ωB97X-D3(BJ) predicts that the gas-phase reaction Sn(CH3)2Cl2 + HCl → Sn(CH3)Cl3 + CH4 has a d(Sn–Cl) of the new bond in the first product of 2.30 Å, a Mayer bond order between the newly bonded Sn and Cl atoms in the first product of 1.00, a charge on Sn in the first product from Hirshfeld population analysis of 0.56 e, a length of the new hydrogen–carbon bond in the second reaction product of 1.10 Å and a Mayer bond order of the new H-C bond in the second product of 1.00.
ωB97X-D3(BJ) gives the transition state of the gas-phase ligand exchange SnH3Cl + AlH3 → SnH4 + AlH2Cl (singlet path) a distance between the Sn and Cl atoms of the bond being broken of 2.58 Å, a Mayer bond order (MBO) of the Sn–Cl bond being broken of 0.49, a distance between the Al and H atoms of the bond being broken of 1.66 Å, a Mayer bond order (MBO) of the Al–H bond being broken of 0.56, a length of the forming Sn–H bond of 2.03 Å and a MBO of the forming Sn–H bond of 0.36.
ωB97X-D3(BJ) predicts that the insertion SnCl2(g) + SiHCl(g) → Sn(SiHCl2)Cl(g) has a d(Sn-Cl) for the reacting bond of reactant 1 of 2.35 Å, a Sn–Cl Mayer bond order in the first reactant (reacting bond) of 1.01 and a Hirshfeld partial charge on the Sn atom of the first reactant of 0.49 e.